First-principles data

Compound	Symmetry	System	measured	Method	Result
RbScSSe	R3m	in the KScSSe lattice	-	HSE06	elastic stiffness c33 109.1 GPa; elastic stiffness c44 39.51 GPa; Poisson's ratio (Hill) 0.262; polycrystalline longitudinal sound velocity 5.083 km s⁻¹; transverse sound velocity v_t of the polycrystalline aggregate 2.886 km s⁻¹; θ_D from the mean sound velocity 328.6 K
Zn4ScGaO7	P6_3/mmc	-	a = 3.262, c = 32.89 Å ((1,4)-type)	PBEsol	density ρ 5.392 g/cm³; average nearest-neighbor distance 1.967 Å; a-axis lattice constant 3.254 Å; unit-cell parameter c 32.79 Å; average distance from the Sc site to its 6 nearest neighbors 2.134 Å
BeCu3O4	P-43m	-	-	HSE03+SOC	volume per atom 9.9 Å³/atom
W2Si	P-31m	-	-	r²SCAN	reflectivity R(λ = 589 nm) 49.51 %; RI at 589 nm 4.482; RI at 193 nm 1.610; extinction coefficient at 193 nm 2.650